First-principles data

When LiV2F6 in P42/mnm is calculated with r2SCAN+rVV10, the largest atomic magnetic moment is 1.90 μ_B, the saturation magnetization is 0.59 T, the unsigned degree of spin polarisation at EF is 100 % and the energy gain of the FM state over the most stable alternative spin configuration is 13 meV per magnetic atom.
When LuSBr in Pmmn, #59 is calculated with r2SCAN+D4, the enthalpy of formation is -2.2 eV per atom.